Computed values

LiGaC (F4̄3m) was studied in PET-OMAD-S (machine-learned potential), where its G_Hill equals 118.3 GPa, its E_Hill equals 270.9 GPa, its C11 equals 325.9 GPa, its C12 equals 27.62 GPa, its C44 equals 101.3 GPa and its ν_H equals 0.145.
Ge₅Si₇ (P3m1) was studied in SevenNet-l3i5 (machine-learned potential), where its G_Hill equals 41.02 GPa, its E_Hill equals 105.5 GPa, its C11 equals 140.6 GPa, its C12 equals 55.45 GPa, its C13 equals 50.69 GPa and its C33 equals 143.3 GPa.
Ta5NbN6 (Cm) was studied in PET-MAD-S 1.6 (machine-learned potential), where its G_Hill equals 169.5 GPa and its E_Hill equals 421.1 GPa.
PbAu₂Se₄ (I4₁/a) was studied in MACE-MPA-0 (machine-learned potential), where its G_Hill equals 8.22 GPa, its E_Hill equals 23.01 GPa, its C11 equals 40.72 GPa, its C12 equals 26.21 GPa, its C13 equals 42.59 GPa and its C33 equals 96.80 GPa.
Ti₂MoN₃ (P3̄m1) was studied in PET-OMAD-S (machine-learned potential), where its G_Hill equals 122.1 GPa, its E_Hill equals 320.5 GPa, its C11 equals 448.5 GPa, its C12 equals 153.9 GPa, its C13 equals 238.6 GPa and its C33 equals 405.5 GPa.
Within MACE-MPA-0 (machine-learned potential), HfZrSi4 (Amm2) is found to have a G_Hill of 106.3 GPa and an E_Hill of 256.2 GPa.
Ge₂Si₅C₅ (Cm) was studied in MACE-MPA-0 (machine-learned potential) (remark: doubtful: it relaxed to a cell whose proportions differ from the given one's by over 8%), where its G_Hill equals 50.86 GPa and its E_Hill equals 135.5 GPa.
Within revPBE, rock-salt AgCl (Fm-3m) is found to have a G_Hill of 5.00 GPa, an E_Hill of 14.29 GPa, a C11 of 37.09 GPa, a C12 of 31.02 GPa and a C44 of 7.00 GPa. Experiment gives AgCl (Fm-3m) a shear modulus of 7.1 GPa, a Young's modulus of 20 GPa, a C11 of 60.1 GPa (NaCl type, single crystal, 298 K), a C12 of 36.1 GPa (cubic, single crystal, 298 K) and a C44 of 6.25 GPa (NaCl structure, single crystal, 298 K).
Cu₂InScO₄ (P3̄m1) was studied in DFT (PBEsol), where its G_Hill equals 42.09 GPa, its E_Hill equals 115.1 GPa, its C11 equals 206.3 GPa, its C12 equals 83.83 GPa and its C13 equals 103.9 GPa.
tantalum nitride (TaN) (P6̄m2) (lattice fixed to that of VN) was studied in PET-OMat-S (machine-learned potential), where its G_Hill equals 400.6 GPa, its E_Hill equals 1041 GPa, its C11 equals 1242 GPa, its C12 equals 594.5 GPa, its C13 equals 625.5 GPa and its C33 equals 1672 GPa. Experiment gives unstrained TaN (hcp) a Young's modulus of 575.6 GPa.
Within SevenNet-0 (machine-learned potential), Ba₂ZrSnO₆ (P4/mmm) is found to have a G_Hill of 85.18 GPa, an E_Hill of 213.7 GPa, a C11 of 265.1 GPa, a C12 of 80.23 GPa, a C13 of 85.77 GPa and a C33 of 273.1 GPa.
zincblende SiGe (F4̄3m) was studied in SevenNet-0 (machine-learned potential), where its G_Hill equals 31.46 GPa, its E_Hill equals 83.07 GPa and its ΔE relative to Pmm2 equals 6.16 meV/atom.